Simulation summary

compound, symmetry, system, theory, result
LiMgHf2Ge2, P-4m2, (111) surface, DFT-PBE, specific surface energy 1.1 J/m2
Ta2In2C, R-3m, (0001) surface, DFT-r2SCAN, specific surface energy 0.8 J/m2
PtPb2, No. 225, (110) surface plane, PET-MAD, MLIP transition-state energy for H2S dissociation on MLIP-relaxed structures -0.11 eV; non-dissociative H2S adsorption energy for structures optimised and evaluated with a machine-learning interatomic potential -0.54 eV; machine-learned force field (MLFF) energy of side-by-side H2S dissociation products at MLFF-optimized geometries -0.80 eV
YRhIn, No. 189, -, DFT-r2SCAN, density ρ 8.03 g cm⁻³; E_hull (compound itself excluded from the hull) -24 meV atom⁻¹; cohesive energy per atom 4.82 eV atom⁻¹; electronic density of states at the Fermi level N(E_F) 0.54 per eV per atom